Computed values

Compound & Case & Method & Remark & Lowest-energy charge state with the Fermi level at the In$_{0.5}$Ga$_{0.5}$As valence band edge [e] & Lowest-energy charge state with the Fermi level at the In$_{0.5}$Ga$_{0.5}$As CBM [e] \\
\hline
As dangling bond (backed by one Al, one Ga and one In) with added F near the interface of Al2O3 on As-terminated In0.5Ga0.5As(001) & within In$_{0.5}$Ga$_{0.5}$As at 0.8 Å from interface 2, formed by Al$_{2}$O$_{3}$ and the lower In$_{0.5}$Ga$_{0.5}$As(001) surface terminated by arsenic & HISS & one site in one model; shallow levels aren't counted; a lower structure may be missing; the passivant doesn't stay bonded at the defect; the defect moves or rebonds away from this site & -1 & -2 \\